Within DFT (LDA), a (110)-oriented surface of CoNiGeSi (Pmm2, no. 25) (6.7-Å-thick slab) is found to have a density of states within about 0.2 eV of the Fermi level of 0.645 states/eV per atom.

A (001)-oriented surface of WIrO4 (P21/c, no. 14) (10.4-Å-thick slab) was studied in DFT (r2SCAN), where its surface energy equals 1.01 J/m2.

Within MACE-MPA-0 (machine-learned potential), the (100) surface of CuMnAs (P4/nmm) (7.1 Å film) (remark: not the ground state) is found to have a surface energy of 0.81 J/m2.

Within PET-OMat-S+D3(BJ) (machine-learned potential), a neutral Si vacancy in willemite-II Si3N4 (I-43d) (28-atom cell, Si-rich) is found to have a formation energy of 10.56 eV.

Ru2PtNi (Pmmm, no. 47) was studied in DFT-PBEsol, where its formation energy equals 0.12 eV/atom.

Within DFT-PBE, a (11-20)-oriented surface of GaBAs2 (P3m1, no. 156) (5.6-Å-thick slab) is found to have a mean distance to the nearest neighbour of 2.178 Å, a distance between the film's outermost nuclei of 4.680 Å and a shortest distance between two atoms of 1.780 Å.

A neutral Se vacancy in a sheet of WSSe (36-atom cell, from the pure elements) was studied in DFT-PBEsol, where its formation energy equals 2.54 eV.

Within DFT-PBE, neutral Ti on the As site in BaTi2As2O (P4/mmm, no. 123) (24-atom simulation cell, with respect to the elemental phases) is found to have a formation energy of 4.59 eV.

As substituting for S (site 5 of 6) in Hf3ZrS6Se2 (Cm) (1 in 12) was studied in PBE+D3(BJ) (remark: doubtful), where its net spin moment of the cell equals 0.444 μB and its largest spin moment on one atom equals 0.107 μB.

Within PET-OMat-S (machine-learned potential), a (110)-oriented surface of CaB6 (Pm-3m, no. 221) (5.9-Å-thick slab) is found to have a surface energy of 2.72 J/m2.

Within EAM (force field), the (11-20) surface of Co2PtNi2 (R3m) (6.4 Å film) is found to have a surface energy of 2.31 J/m2.

Within r²SCAN+D3(BJ), ordered NaSbSe1.75S0.25 (R3m, no. 160) (remark: doubtful: it includes the strain energy of another functional's geometry) is found to have a formation energy of -0.75 eV/atom.